Q: What does DFT-r2SCAN give for ordered In1.5Ga0.5O3 in R-3?
A: The electron effective mass for density of states calculations is 0.21 m_e, the Nc at 300 K is 2.5e+18 per cm³, the energy separation between the two lowest conduction bands is 3.94 eV, the effective hole mass is 3.2 m_e, the hole density-of-states effective mass is 12 m_e and the effective density of states in the valence band at 300 K is 1.1e+21 per cm³.